First-principles data

crystal, case, functional, remark, result
BH₂OC(CH₃)(CHC(CH₃)(O))* → acac* + BH₂* on Mo(111), acac: acetylacetonate, harmonic transition-state theory on rev-vdW-DF2, this method missed its lab check on barriers, "lg(k_fwd/s⁻¹) at 200 °C 9.8; lg(k_fwd/s⁻¹) at 300 °C 10.3; lg(k_fwd/s⁻¹) at 400 °C 10.7; log₁₀(k_−1/s⁻¹), reverse step, per site with θ = 1 for each reacting adsorbate, T = 300 °C 3.3; log10 of the reactive uptake coefficient per gas-surface collision at T = 300 °C 0.0"
CH₃C(CH₃)OH(ads) → CH₃C(CH₃)O(ads) + H(ads) on the Co(0001) surface, -, harmonic transition-state theory on rev-vdW-DF2, this method missed its lab check on barriers, "lg(k_fwd/s⁻¹) at 200 °C 7.7; lg(k_fwd/s⁻¹) at 300 °C 8.7; lg(k_fwd/s⁻¹) at 400 °C 9.3; log₁₀(k_−1/s⁻¹), reverse step, per site with θ = 1 for each reacting adsorbate, T = 300 °C 0.6"
splitting of chemisorbed CH₃CH into adsorbed CH₂CH and a hydrogen adatom on Si-terminated TaSi₂(10-12), -, harmonic transition-state theory on rev-vdW-DF2, this method missed its lab check on barriers, "lg(k_fwd/s⁻¹) at 200 °C 6.7; lg(k_fwd/s⁻¹) at 300 °C 7.7; lg(k_fwd/s⁻¹) at 400 °C 8.4; log₁₀(k_−1/s⁻¹), reverse step, per site with θ = 1 for each reacting adsorbate, T = 300 °C 7.2"
Langmuir–Hinshelwood step Al(CH₃)₃* + RhCl(CO)₂* → Al(CH₃)₃Cl* + Rh(CO)₂* on Rh(111), -, harmonic transition-state theory on optB88-vdW//rev-vdW-DF2, "the same calculation in rev-vdW-DF2 missed its lab check on barriers; only an estimate, as no saddle converged", "log₁₀(k1/s⁻¹), forward step, per site with θ = 1 for each adsorbed reactant, T = 200 °C 1.8; log₁₀(k1/s⁻¹), forward step, per site with θ = 1 for each adsorbed reactant, T = 300 °C 3.4; log₁₀(k1/s⁻¹), forward step, per site with θ = 1 for each adsorbed reactant, T = 400 °C 4.6"
Ir–F bond scission in IrF* to give Ir* and F* on I-modified Ir(111) (2.9 I adatoms per nm²), lateral cell area: 1.03 nm², harmonic transition-state theory on RPBE//rev-vdW-DF2, -, "lg(k_fwd/s⁻¹) at 200 °C -1.9; lg(k_fwd/s⁻¹) at 300 °C 0.6; lg(k_fwd/s⁻¹) at 400 °C 2.4; log₁₀(k_−1/s⁻¹), reverse step, per site with θ = 1 for each reacting adsorbate, T = 300 °C 8.6"
splitting of chemisorbed CH₄ into adsorbed CH₃ and a hydrogen adatom on Si-terminated NbSi₂(10-12), -, harmonic transition-state theory on r2SCAN+rVV10//rev-vdW-DF2, the same calculation in rev-vdW-DF2 missed its lab check on barriers; the surface itself rearranges, "lg(k_fwd/s⁻¹) at 200 °C 0.9; lg(k_fwd/s⁻¹) at 300 °C 2.4; lg(k_fwd/s⁻¹) at 400 °C 3.5; log₁₀(k_−1/s⁻¹), reverse step, per site with θ = 1 for each reacting adsorbate, T = 300 °C -0.1; log10 of the reactive uptake coefficient per gas-surface collision at T = 300 °C -9.0"
reaction BC* → B* + C* on Si-terminated C54-TiSi2(111), -, harmonic transition-state theory on rev-vdW-DF2, this method missed its lab check on barriers; the saddle has no imaginary mode on a rigid slab; the surface itself rearranges, lg(k_fwd/s⁻¹) at 200 °C -4.6; lg(k_fwd/s⁻¹) at 300 °C -1.5; lg(k_fwd/s⁻¹) at 400 °C 0.7
"surface reaction Ti(C₂H₅)F₃_ads → TiF₃_ads + C₂H₅_ads on Al₃Ti(110), Al termination", -, harmonic transition-state theory on RPBE//rev-vdW-DF2, -, "lg(k_fwd/s⁻¹) at 200 °C 5.1; lg(k_fwd/s⁻¹) at 300 °C 6.7; lg(k_fwd/s⁻¹) at 400 °C 7.8; log₁₀(k_−1/s⁻¹), reverse step, per site with θ = 1 for each reacting adsorbate, T = 300 °C 8.7"
the reaction Al(CH3)Cl2* → Al(CH3)Cl* + Cl* on Al/Ni-terminated NiAl(110), -, harmonic transition-state theory on r2SCAN+rVV10//rev-vdW-DF2, the same calculation in rev-vdW-DF2 missed its lab check on barriers, "lg(k_fwd/s⁻¹) at 200 °C 9.3; lg(k_fwd/s⁻¹) at 300 °C 10.0; lg(k_fwd/s⁻¹) at 400 °C 10.4; log₁₀(k_−1/s⁻¹), reverse step, per site with θ = 1 for each reacting adsorbate, T = 300 °C 10.8; log10 of the reactive uptake coefficient per gas-surface collision at T = 300 °C 0.0"
reaction SiH4* + Cl* → SiH3* + HCl* on Sc/Si-terminated ScSi(010) (axes c < a < b), -, harmonic transition-state theory on rev-vdW-DF2, "this method missed its lab check on barriers; the program warned about an electronic state; freeing the products takes more than this barrier; probably too high; no saddle, and the path may rise further; a reactant or product has no intact minimum", "log₁₀(k1/s⁻¹), forward step, per site with θ = 1 for each adsorbed reactant, T = 200 °C -11.4; log₁₀(k1/s⁻¹), forward step, per site with θ = 1 for each adsorbed reactant, T = 300 °C -6.9; log₁₀(k1/s⁻¹), forward step, per site with θ = 1 for each adsorbed reactant, T = 400 °C -3.7"
reaction Ru(tmm)* + O* → Ru* + CH2C(CH2)CH2O* on Ru(0001), tmm: trimethylenemethane, harmonic transition-state theory on rev-vdW-DF2, "this method missed its lab check on barriers; the saddle is only one stage's, and another may be higher; a much lower path may exist; DFT didn't follow the whole path", "log₁₀(k1/s⁻¹), forward step, per site with θ = 1 for each adsorbed reactant, T = 200 °C -9.3; log₁₀(k1/s⁻¹), forward step, per site with θ = 1 for each adsorbed reactant, T = 300 °C -5.4; log₁₀(k1/s⁻¹), forward step, per site with θ = 1 for each adsorbed reactant, T = 400 °C -2.6; log₁₀(k_−1/s⁻¹), reverse step, per site with θ = 1 for each reacting adsorbate, T = 300 °C 3.0"
splitting of chemisorbed AlBrI₂ into adsorbed AlBrI and an iodine adatom on Al-terminated Al₃Ta(110), -, harmonic transition-state theory on optB88-vdW//rev-vdW-DF2, the same calculation in rev-vdW-DF2 missed its lab check on barriers, "lg(k_fwd/s⁻¹) at 200 °C 9.1; lg(k_fwd/s⁻¹) at 300 °C 9.7; lg(k_fwd/s⁻¹) at 400 °C 10.1; log₁₀(k_−1/s⁻¹), reverse step, per site with θ = 1 for each reacting adsorbate, T = 300 °C 11.7; log10 of the reactive uptake coefficient per gas-surface collision at T = 300 °C 0.0"
"surface reaction Mo(PF₃)₅_ads → Mo(PF₃)₄_ads + PF₃_ads on Mo₃Si(110), Si termination", -, harmonic transition-state theory on RPBE//rev-vdW-DF2, a ligand is bound by another atom than usual, lg(k_fwd/s⁻¹) at 200 °C 12.4; lg(k_fwd/s⁻¹) at 300 °C 12.4; lg(k_fwd/s⁻¹) at 400 °C 12.4
reaction of adsorbed H₂ with adsorbed Cl to give adsorbed HCl and adsorbed H on Si-terminated PtSi(011) (lattice constants b < a < c), -, harmonic transition-state theory on rev-vdW-DF2, this method missed its lab check on barriers, "log₁₀(k1/s⁻¹), forward step, per site with θ = 1 for each adsorbed reactant, T = 200 °C -1.6; log₁₀(k1/s⁻¹), forward step, per site with θ = 1 for each adsorbed reactant, T = 300 °C 0.4; log₁₀(k1/s⁻¹), forward step, per site with θ = 1 for each adsorbed reactant, T = 400 °C 1.7; log₁₀(k_−1/s⁻¹), reverse step, per site with θ = 1 for each reacting adsorbate, T = 300 °C 8.5"
CH₃C(CH)NC* → CH₃CCH* + CN* on Co/Si-terminated CoSi(100), -, harmonic transition-state theory on r2SCAN+rVV10//rev-vdW-DF2, the same calculation in rev-vdW-DF2 missed its lab check on barriers; the slab's lower magnetic state isn't used, "lg(k_fwd/s⁻¹) at 200 °C 3.5; lg(k_fwd/s⁻¹) at 300 °C 5.1; lg(k_fwd/s⁻¹) at 400 °C 6.3; log₁₀(k_−1/s⁻¹), reverse step, per site with θ = 1 for each reacting adsorbate, T = 300 °C 7.6"
reaction cyclo[CH2CH2CH2CH2CH2CH]* → cyclo[CH2CH2CH2CH2CHCH]* + H* on Si-terminated hexagonal MoSi2(10-11), -, harmonic transition-state theory on r2SCAN+rVV10//rev-vdW-DF2, the same calculation in rev-vdW-DF2 missed its lab check on barriers, "lg(k_fwd/s⁻¹) at 200 °C -0.7; lg(k_fwd/s⁻¹) at 300 °C 1.7; lg(k_fwd/s⁻¹) at 400 °C 3.4; log₁₀(k_−1/s⁻¹), reverse step, per site with θ = 1 for each reacting adsorbate, T = 300 °C -1.0"
reaction C2H2* → 2 CH* on Si-terminated MnP-type RhSi(011) (axes b < a < c), -, harmonic transition-state theory on r2SCAN+rVV10//rev-vdW-DF2, the same calculation in rev-vdW-DF2 missed its lab check on barriers, "lg(k_fwd/s⁻¹) at 200 °C -13.8; lg(k_fwd/s⁻¹) at 300 °C -9.1; lg(k_fwd/s⁻¹) at 400 °C -5.7; log₁₀(k_−1/s⁻¹), reverse step, per site with θ = 1 for each reacting adsorbate, T = 300 °C 3.7; log10 of the reactive uptake coefficient per gas-surface collision at T = 300 °C -5.9"
the reaction CH3C(N)CH2O* + O* → CH3C(N)CHO* + OH* on Cu(111), -, harmonic transition-state theory on RPBE//rev-vdW-DF2, -, "log₁₀(k1/s⁻¹), forward step, per site with θ = 1 for each adsorbed reactant, T = 200 °C 6.0; log₁₀(k1/s⁻¹), forward step, per site with θ = 1 for each adsorbed reactant, T = 300 °C 7.1; log₁₀(k1/s⁻¹), forward step, per site with θ = 1 for each adsorbed reactant, T = 400 °C 7.9; log₁₀(k_−1/s⁻¹), reverse step, per site with θ = 1 for each reacting adsorbate, T = 300 °C 2.2"
"BBB* -> B2* + B* on δ-Ni₂Si(100) with Ni termination, in the b < a < c setting", -, harmonic transition-state theory on RPBE//rev-vdW-DF2, the saddle has no imaginary mode on a rigid slab; the surface itself rearranges, "lg(k_fwd/s⁻¹) at 200 °C 6.4; lg(k_fwd/s⁻¹) at 300 °C 7.5; lg(k_fwd/s⁻¹) at 400 °C 8.4; log₁₀(k_−1/s⁻¹), reverse step, per site with θ = 1 for each reacting adsorbate, T = 300 °C 13.1"
the reaction NiHCl* → NiCl* + H* on Ni(111), -, harmonic transition-state theory on optB88-vdW//rev-vdW-DF2, the same calculation in rev-vdW-DF2 missed its lab check on barriers, "lg(k_fwd/s⁻¹) at 200 °C 10.8; lg(k_fwd/s⁻¹) at 300 °C 11.2; lg(k_fwd/s⁻¹) at 400 °C 11.5; log₁₀(k_−1/s⁻¹), reverse step, per site with θ = 1 for each reacting adsorbate, T = 300 °C 12.5"
reaction CoCp2* → Co(Cp)* + (Cp)* on Al/Co-terminated CoAl(110), -, harmonic transition-state theory on r2SCAN+rVV10//rev-vdW-DF2, the same calculation in rev-vdW-DF2 missed its lab check on barriers; the program warned about an electronic state; the saddle has no imaginary mode on a rigid slab; the energy of spin polarization is rev-vdW-DF2's; DFT didn't follow the whole path; the slab's lower magnetic state isn't used, lg(k_fwd/s⁻¹) at 200 °C 2.1; lg(k_fwd/s⁻¹) at 300 °C 3.9; lg(k_fwd/s⁻¹) at 400 °C 5.2
the reaction Cu(cyclo[CH2CH2CHCHCH2CHCHCH])* → Cu* + cyclo[CH2CH2CHCHCH2CHCHCH]* on Al-terminated θ-CuAl2(001), -, harmonic transition-state theory on RPBE//rev-vdW-DF2, the saddle has no imaginary mode on a rigid slab; the surface itself rearranges, lg(k_fwd/s⁻¹) at 200 °C 7.7; lg(k_fwd/s⁻¹) at 300 °C 8.7; lg(k_fwd/s⁻¹) at 400 °C 9.3
Ru(CH₃C(CH₂)CH₃)Cl(CO)₃(ad) → RuCl(CO)₃(ad) + CH₃C(CH₂)CH₃(ad) on RuAl(100) (Al-terminated), -, harmonic transition-state theory on optB88-vdW//rev-vdW-DF2, "the same calculation in rev-vdW-DF2 missed its lab check on barriers; only an estimate, as no saddle converged", "lg(k_fwd/s⁻¹) at 200 °C 11.4; lg(k_fwd/s⁻¹) at 300 °C 11.9; lg(k_fwd/s⁻¹) at 400 °C 12.2; log₁₀(k_−1/s⁻¹), reverse step, per site with θ = 1 for each reacting adsorbate, T = 300 °C 5.8"
the reaction SiHCl* → SiH* + Cl* on Si-terminated NiSi2(111), -, harmonic transition-state theory on rev-vdW-DF2, this method missed its lab check on barriers, "lg(k_fwd/s⁻¹) at 200 °C 9.8; lg(k_fwd/s⁻¹) at 300 °C 10.3; lg(k_fwd/s⁻¹) at 400 °C 10.6; log₁₀(k_−1/s⁻¹), reverse step, per site with θ = 1 for each reacting adsorbate, T = 300 °C 7.7"